Crystal & Space group & System & Method & Surface energy [J/m2] \\
\hline
RaPbTeO6 & P312 & (11-20) slab, thickness t = 5.5 Å & r²SCAN+rVV10 & 0.96 \\